Task: estimate the r²SCAN+rVV10//rev-vdW-DF2 result for the reaction Ru(dmbd)(CO)3(g) + 3 O2(g) → Ru(s) + 9 CO(g) + 5 H2(g) (dmbd: 2,3-dimethylbutadiene) (remark: this method missed its lab check, putting depositions too far uphill).
Answer: ΔE_rxn (electronic) 0.08 eV, reaction free energy at 200 °C with each gas at 1 bar -8.02 eV, reaction free energy at 300 °C with each gas at 1 bar -9.43 eV and reaction free energy at 400 °C with each gas at 1 bar -10.83 eV

Task: estimate the optB88-vdW//rev-vdW-DF2 result for the reaction Mo(C6H6)(CO)3(g) + 3/2 O2(g) → Mo(s) + C6H6(g) + 3 CO2(g) (remark: this method missed its lab check, putting depositions too far uphill).
Answer: ΔE_rxn (electronic) -7.16 eV, reaction free energy at 200 °C with each gas at 1 bar -7.87 eV, reaction free energy at 300 °C with each gas at 1 bar -8.03 eV and reaction free energy at 400 °C with each gas at 1 bar -8.19 eV

Task: estimate the r²SCAN+rVV10//rev-vdW-DF2 result for the reaction Rh(CH2CHCH2)(CO)2(g) → Rh(s) + 1/2 CH3CHCH2(g) + 1/2 CH2CCH2(g) + 2 CO(g) (remark: this method missed its lab check, putting depositions too far uphill).
Answer: ΔE_rxn (electronic) 1.71 eV, reaction free energy at 200 °C with each gas at 1 bar 0.22 eV, reaction free energy at 300 °C with each gas at 1 bar -0.06 eV and reaction free energy at 400 °C with each gas at 1 bar -0.34 eV